Simulation summary

Compound  Space group  Method  E_f [eV per atom]
tetragonal NbIrNiZn  #119  SevenNet-l3i5 (machine-learned potential)  -0.35
trigonal RuIr2Si2  #164  vdW-DF-cx  -0.50